formula	space group	method	remark	mixing enthalpy with respect to I4mm Cs2InCl5 and I4mm Cs2InBr5 [meV per atom]
Cs2InBr3Cl2	Cm	HSE06	doubtful: this method may have relaxed the cell to another structure than the given one	1.136
Cs2InBr2Cl3	Fmm2	PBE0	doubtful: it relaxed to a cell whose proportions differ from the given one's by over 8%	-0.191
Cs2InBr4Cl	I4mm	HSE06	-	0.521